Computed values

We ran r2SCAN+rVV10 on parallel two-layer GaS with the top layer sliding from BccB to CaaC over an AbbA bottom layer (at -2% biaxial strain, sites lettered from the bottom, anions in capitals) (remark: this method missed its lab check) and found that its shear soliton width (Frenkel-Kontorova model) is 4.74 nm.
When AbbA BccB → AbbA CaaC sliding of GaSe-type Ga₂SSe (Se-Ga-Ga-S from the bottom) on GaSe-type Ga₂SSe (S-Ga-Ga-Se from the bottom) (sites lettered from the bottom, anions in capitals) is calculated with r2SCAN+rVV10 (remark: this method missed its lab check), the shear soliton width (Frenkel-Kontorova model) is 4.72 nm.
We ran optB86b-vdW on a bilayer of WSiGeN4 (N-Ge-N-W-N-Si-N from the bottom) on WSiGeN4 (N-Si-N-W-N-Ge-N from the bottom) sliding from AbBcBbA BcCaCcB to AbBcBbA CaAbAaC stacking (sites lettered from the bottom, anions in capitals) (remark: the same calculation in r2SCAN+rVV10 missed its lab check) and found that its shear soliton width (Frenkel-Kontorova model) is 6.92 nm.